Calculated properties

PBEsol (partly with r²SCAN force constants) + T-matrix and Boltzmann transport predicts that a Mn-on-Si substitution in 4H-CSi (space group #186) (4H, Si(k) site, charge state -1, 4 unpaired electrons, free-carrier scattering neglected, defect concentration 1 × 10²⁰ cm⁻³, directionally averaged) (remark: the same calculation in r2SCAN missed its lab check on dopants that give free carriers; the defect's scattering is probably a little low; leaves out scattering by the defect's spin or reorientation; rough, as its electronic state depends on the k-points; rough, as an atom is too loosely held to be harmonic; sensitive to a small gap between the defect's levels) has a lattice thermal conductivity reduction at 300 K of 80 % and an excess thermal resistivity at 300 K of 9.5 m K/kW.

harmonic transition-state theory on rev-vdW-DF2 predicts that the surface reaction CH$_2$CHCCH_ads → CHCHCCH_ads + H_ads on single-crystal Rh(100) (remark: this method missed its lab check on barriers) has a log10(k$_f$/s⁻¹) at 200 °C of 10.2, a log10(k$_f$/s⁻¹) at 300 °C of 10.7, a log10(k$_f$/s⁻¹) at 400 °C of 11.1, a common logarithm of the rate constant of the back reaction in s⁻¹ per site, at 300 °C and unit coverages of 8.7 and a log10 of the reaction probability per incident gas molecule at 300 °C of 0.0.

r²SCAN + one-dimensional multiphonon theory with HSE06 coupling gives the C-H pair (C$_{O}$–H$_{i}$) in c-In$_2$O$_3$ (total magnetization (μB): 1 for q = +2, 0 for q = +1) (remark: it has rearranged away from the named sites; one charge is never the lowest (negative U); other routes probably dominate; such values missed their lab check badly, and real capture can be far faster) a direct multiphonon electron capture cross-section at 300 K, charge state +2 of 1.6e-16 cm².

ωB97M-V/SMD//B3LYP-D4 gives hydrolysis of GeH(SiH$_3$)(OH)–SiH$_3$ (a cluster mimicking SiGe) at the Ge–Si bond promoted by H$_3$PO$_4$(aq) (dissociative alternative pathway (not the lowest found), 3 added explicit waters, etchant concentration 1 M) (remark: this method missed its lab check; ωB97M-V's barriers for Ge and SiGe are far above those from measured etch rates) an effective activation Gibbs energy at 25 °C (maximum rise above the lowest preceding minimum, reactants included) of 192.8 kJ/mol.